First-principles data

Q: What does r2SCAN give for a neutral magnesium vacancy (14-fold site) in SnAg2PdMg4 (R-3m) (32-atom cell, from the pure elements) (remark: doubtful)?
A: The formation energy is 1.03 eV.

Task: estimate the HSE06 result for a neutral Ru-on-Nb antisite in Nb2Ru2Au (P4/mbm) (30-atom cell, from the pure elements) (remark: doubtful: it includes the strain energy of another functional's geometry).
Answer: formation energy 1.93 eV

Q: What does PBEsol give for a neutral silver vacancy in AlAgBaH6 (F-43m) (36-atom cell, from the pure elements)?
A: The formation energy is 0.00 eV.

Q: What does vdW-DF2 give for a neutral indium vacancy (12-fold site) in In3Zn8Ca3 (C2/m) (28-atom cell, from the pure elements) (remark: doubtful: it includes the strain energy of another functional's geometry)?
A: The formation energy is 0.09 eV.

Task: estimate the SevenNet-0 (machine-learned potential) result for neutral antisite yttrium on the scandium sublattice in Zn6ScY (P4/mmm) (32-atom cell, from the pure elements).
Answer: formation energy -0.03 eV

Task: estimate the LDA result for a neutral oxygen vacancy (site 5 of 5) in iron pyroborate (Fe2B2O5) (P-1) (36-atom cell, from the pure elements) (remark: doubtful: it includes the strain energy of another functional's geometry).
Answer: formation energy 6.34 eV

Q: What does r2SCAN give for a neutral W vacancy (site 1 of 2) in W2Ru5Co (Amm2) (32-atom cell, from the pure elements)?
A: The formation energy is 3.42 eV.

Q: What does PBEsol give for a neutral tellurium vacancy (6-fold site) in MgCaBaTe3 (Cmcm) (36-atom cell, from the pure elements)?
A: The formation energy is 3.21 eV.